First-principles data

| crystal | symmetry | case | measured | functional | calculated bandgap energy [eV] |
|---|---|---|---|---|---|
| ordered TiPtGe0.5Si0.5 | R3m, No. 160 | - | - | HSE | 1.68 |
| ordered Pd2In0.5Ga0.5Al2 | C2/m, No. 12 | uniaxial ε_[001] = -3%, ε⊥ = 0 | - | HISS | 0.00 |
| V2Ti2CN3 | Cmmm, No. 65 | - | - | GGA-PBEsol | 0.00 |
| ordered Rb0.5K0.5SbF4 | C2, No. 5 | - | - | HSE | 5.72 |
| ordered In0.5Al0.5P0.5As0.5 | Pmm2, No. 25 | -0.75% uniaxial strain parallel to [001] | - | r²SCAN | 1.35 |
| MgSiPSb | I2_12_12_1, No. 24 | - | - | DD-r2SCANH | 1.51 |
| tin oxide SnO2 | Ama2, No. 40 | - | SnO2 (P42/mnm): band gap 3.5 eV (n-type electrode) | SOGGA | 2.32 |
| silver thallium telluride AgTlTe | Pnma, No. 62 | - | - | PBE0 | 1.67 |